Relaxed structures from a DFT study of the aqueous cleavage of the Si-Ge bond of Si(GeH3)(OH)2-GeH3 (a cluster model of SiGe) by water; 4 further explicit waters

They can include metastable forms and fragments. Learned potentials proposed many of the starting structures.

The reactants' complex (2 Ge, 18 H, 7 O and 1 Si atoms, singlet), relaxed in B3LYP-D4 in a continuum of water:
28
pbc="F F F"
O 0.828 -1.079 0.051
Si 0.79 0.176 1.147
O -0.285 1.344 0.649
Ge 2.917 1.267 1.234
Ge 0.062 -0.816 3.199
O -0.075 1.671 -2.191
O -2.101 -0.083 -2.912
O 1.846 -0.265 -2.287
O -2.803 0.396 0.673
O -1.747 -1.731 -0.726
H 1.258 -0.867 -0.827
H -1.249 1.085 0.689
H 4.038 0.256 1.555
H 2.934 2.358 2.325
H 3.251 1.937 -0.117
H -1.26 -1.589 2.998
H 1.115 -1.806 3.739
H -0.174 0.262 4.278
H -0.823 1.097 -2.487
H -0.162 1.688 -1.214
H -0.802 -1.65 -0.452
H -1.886 -0.548 -3.734
H 1.228 0.51 -2.351
H 2.728 0.12 -2.169
H -3.078 0.152 1.57
H -2.582 -0.457 0.23
H -1.97 -2.672 -0.671
H -1.997 -0.758 -2.201

The products' complex (2 Ge, 18 H, 7 O and 1 Si atoms, singlet), relaxed in B3LYP-D4 in a continuum of water:
28
pbc="F F F"
O 0.322 -1.124 -0.526
Si -0.892 -0.271 -1.228
O -0.38 0.794 -2.356
Ge -2.37 -1.832 -2.241
Ge -1.323 -2.43 2.459
O 1.914 0.29 1.17
O 0.219 2.434 1.027
O 1.378 2.638 -1.53
O 3.551 1.014 -0.926
O -1.645 0.662 -0.06
H -0.212 -1.425 2.806
H 0.283 1.498 -2.092
H -1.635 -2.692 -3.29
H -3.538 -1.112 -2.947
H -2.964 -2.78 -1.18
H -2.469 -1.699 1.735
H -1.869 -3.06 3.753
H -0.764 -3.532 1.545
H 2.099 -0.074 2.049
H 0.918 -0.665 0.122
H -0.08 3.065 1.7
H -0.578 1.931 0.743
H 2.211 2.129 -1.388
H 1.025 2.768 -0.624
H 1.359 1.095 1.313
H 4.349 1.48 -0.634
H -2.023 0.188 0.699
H 3.113 0.71 -0.098

An intermediate (2 Ge, 18 H, 7 O and 1 Si atoms, singlet), relaxed in B3LYP-D4 in a continuum of water:
28
pbc="F F F"
O -0.899 2.273 0.619
Si -0.526 0.692 1.059
O -1.015 -0.553 0.016
Ge 1.088 0.203 2.781
Ge -2.476 0.441 2.635
O 0.967 0.968 -0.155
O 0.394 -2.122 -1.691
O 0.406 1.786 -2.592
O 2.638 -1.055 -0.582
O 0.493 -0.571 -3.947
H -1.732 2.608 0.981
H -1.836 -1 0.27
H 0.576 -0.963 3.662
H 2.521 -0.168 2.322
H 1.223 1.424 3.725
H -2.917 -1.034 2.891
H -3.803 1.155 2.221
H -2.2 0.992 4.067
H 0.734 1.298 -1.081
H 1.62 0.216 -0.273
H 0.061 -3.032 -1.665
H -0.17 -1.601 -1.063
H -0.494 2.146 -2.634
H 0.384 0.959 -3.142
H 2.871 -1.461 0.267
H 1.951 -1.643 -0.976
H 0.412 -1.213 -3.2
H -0.272 -0.746 -4.516

An intermediate (2 Ge, 18 H, 7 O and 1 Si atoms, singlet), relaxed in B3LYP-D4 in a continuum of water:
28
pbc="F F F"
O 1.486 0.16 0.757
Si 0.051 0.741 1.341
O -1.122 -0.199 0.692
Ge 0 0.775 3.723
Ge -0.583 -3.393 0.345
O -0.1 2.263 0.703
O 1.579 -1.179 -1.649
O 0.745 2.767 -1.879
O 0.09 0.491 -2.883
O -2.199 0.141 -1.789
H 2.322 0.525 1.087
H -1.006 -1.213 0.688
H 0.037 -0.666 4.268
H -1.289 1.455 4.225
H 1.21 1.546 4.287
H 0.329 -4.317 1.275
H 0.354 -3.564 -0.952
H -1.589 -4.557 -0.08
H -0.801 2.855 1.019
H 0.484 2.665 -0.933
H 1.119 -2.026 -1.479
H 1.626 -0.747 -0.764
H 0.399 1.403 -2.527
H 1.7 2.937 -1.867
H 0.687 -0.219 -2.425
H -0.858 0.358 -2.505
H -1.907 0.072 -0.846
H -2.766 0.927 -1.832
